Simulation summary

- Ta<sub>2</sub>NbSi<sub>2</sub> (tantalum niobium silicide) (P4/mbm): r2SCAN+rVV10 (remark: doubtful: it includes the strain energy of another functional's geometry) ΔH<sub>f</sub> -0.63 eV/atom
- LiMgLa<sub>2</sub>Rh<sub>2</sub>Si<sub>4</sub> (C222): DFT-r2SCAN ΔH<sub>f</sub> -0.77 eV/atom